{"compound": "CdSb-type ZnAs (001)/monoclinic Ta2O5 (100) interface", "method": "r2SCAN+rVV10", "W_sep [J/m2]": 0.44, "smallest cross-interface atomic separation [Å]": 2.05, "interfacial dipole energy [eV]": 0.17}
{"compound": "cubic BeSe (100)/orthorhombic P2O5 (100) interface", "method": "r2SCAN+rVV10", "W_sep [J/m2]": 0.31, "smallest cross-interface atomic separation [Å]": 1.69, "interfacial dipole energy [eV]": 1.64}
{"compound": "Ir(111) on BaO-ended BaSnO3(001) (cubic perovskite structure)", "method": "r2SCAN+rVV10", "remark": "the interface didn't stay intact; this method failed a lab check: a work of adhesion's change between two substrates", "W_sep [J/m2]": 0.81, "min(W_sep, 2γ_metal) [J/m2]": 0.81, "Young contact angle θ_Y [°]": 136}
{"compound": "Ag(001) on IrO2(100) (rutile structure)", "method": "r2SCAN+rVV10", "W_sep [J/m2]": 1.65, "min(W_sep, 2γ_metal) [J/m2]": 1.65, "Young contact angle θ_Y [°]": 74, "interlayer distance at the interface [Å]": 1.63}
{"compound": "perovskite GdScO3 (100)/pyrochlore La2Zr2O7 (110) interface", "method": "r2SCAN+rVV10", "W_sep [J/m2]": 1.18, "smallest cross-interface atomic separation [Å]": 2.16, "interfacial dipole energy [eV]": 0.11}
{"compound": "cubic GaN (110)/hexagonal BN (0001) interface", "method": "r2SCAN+rVV10", "W_sep [J/m2]": 0.37, "smallest cross-interface atomic separation [Å]": 3.21, "interfacial dipole energy [eV]": 0.33}
{"compound": "cubic BAs (111)B/cubic K2PtCl6 (111) interface", "method": "r2SCAN+rVV10", "W_sep [J/m2]": 0.66, "smallest cross-interface atomic separation [Å]": 1.81, "interfacial dipole energy [eV]": 0.09}
{"compound": "CuZn (110)/B2O3 (01−11)", "method": "r2SCAN+rVV10", "remark": "this method failed a lab check: a work of adhesion's change between two substrates", "W_sep [J/m2]": 0.29, "min(W_sep, 2γ_metal) [J/m2]": 0.29, "Young contact angle θ_Y [°]": 145}
{"compound": "Fm-3m ScSb(100) on P63/mmc Ru(10-10)", "method": "r2SCAN+rVV10", "W_sep [J/m2]": 3.08, "smallest cross-interface atomic separation [Å]": 2.54, "contact potential difference Φ(film) − Φ(substrate) [eV]": -0.57}
{"compound": "orthorhombic Ag2BaSnSe4 (010)/rhombohedral Ge4As2Te7 (0001) interface", "method": "r2SCAN+rVV10", "W_sep [J/m2]": 0.26, "smallest cross-interface atomic separation [Å]": 3.39, "interfacial dipole energy [eV]": 0.11}
{"compound": "orthorhombic Pd3Te2 (110)/orthorhombic YSi (010) interface", "method": "r2SCAN+rVV10", "W_sep [J/m2]": 2.41, "smallest cross-interface atomic separation [Å]": 2.29, "contact potential difference Φ(film) − Φ(substrate) [eV]": 2.47}
{"compound": "tetragonal TiAl (110)/hexagonal LaBr3 (10-11) interface", "method": "r2SCAN+rVV10", "remark": "this method failed a lab check: work of separation", "W_sep [J/m2]": 0.60}
{"compound": "Ru (0001)/LaScO3 (100)", "method": "r2SCAN+rVV10", "remark": "this method failed a lab check: a work of adhesion's change between two substrates", "W_sep [J/m2]": 1.76, "min(W_sep, 2γ_metal) [J/m2]": 1.76, "Young contact angle θ_Y [°]": 117}
{"compound": "monoclinic Y2MoO6 (010)/monoclinic LaTaO4 (100) interface", "method": "r2SCAN+rVV10", "W_sep [J/m2]": 1.21, "smallest cross-interface atomic separation [Å]": 2.27, "interfacial dipole energy [eV]": 1.05}
{"compound": "hexagonal AlN (10-10)/rhombohedral Ba3Nb2O8 (0001) interface", "method": "r2SCAN+rVV10", "W_sep [J/m2]": 1.92, "smallest cross-interface atomic separation [Å]": 1.93, "interfacial dipole energy [eV]": 5.04}
{"compound": "rhombohedral NaYS2 (10-14)/cubic CaTe (100) interface", "method": "r2SCAN+rVV10", "W_sep [J/m2]": 0.37, "smallest cross-interface atomic separation [Å]": 2.89, "interfacial dipole energy [eV]": -0.06}
{"compound": "cubic IrP3 (110)/monoclinic MgMoO4 (110) interface", "method": "r2SCAN+rVV10", "W_sep [J/m2]": 0.65, "smallest cross-interface atomic separation [Å]": 2.15, "interfacial dipole energy [eV]": 0.55}
{"compound": "V (110)/YF3 (010)", "method": "r2SCAN+rVV10", "remark": "this method failed a lab check: a work of adhesion's change between two substrates", "W_sep [J/m2]": 0.70, "min(W_sep, 2γ_metal) [J/m2]": 0.70, "Young contact angle θ_Y [°]": 140}
{"compound": "Zn (0001)/V-terminated V3Si (001)", "method": "r2SCAN+rVV10", "W_sep [J/m2]": 2.84, "min(W_sep, 2γ_metal) [J/m2]": 1.15, "Young contact angle θ_Y [°]": 0, "interlayer distance at the interface [Å]": 1.45}
{"compound": "Fm-3m ScSb(100) on P21/c NdSe2(100)", "method": "r2SCAN+rVV10", "remark": "this method failed a lab check: work of separation", "W_sep [J/m2]": 1.39}
{"compound": "Pt (001)/LaAlO3 (10−14)", "method": "r2SCAN+rVV10", "remark": "this method failed a lab check: a work of adhesion's change between two substrates", "W_sep [J/m2]": 1.63, "min(W_sep, 2γ_metal) [J/m2]": 1.63, "Young contact angle θ_Y [°]": 110}
{"compound": "tetragonal TeO2 (110)/rhombohedral YOF (0001) interface", "method": "r2SCAN+rVV10", "W_sep [J/m2]": 0.45, "smallest cross-interface atomic separation [Å]": 2.36, "interfacial dipole energy [eV]": -0.35}
{"compound": "brownmillerite-type Ca2Al2O5 (010)/rhombohedral MgTiO3 (10-14) interface", "method": "r2SCAN+rVV10", "W_sep [J/m2]": 2.36, "smallest cross-interface atomic separation [Å]": 1.83, "interfacial dipole energy [eV]": 0.67}
{"compound": "tetragonal CuAlSe2 (110)/tetragonal AlInP2 (100) [zincblende (110)] interface", "method": "r2SCAN+rVV10", "W_sep [J/m2]": 1.65, "min. cross-interface atomic distance [Å]": 2.23, "dipole at the interface [eV]": 0.01}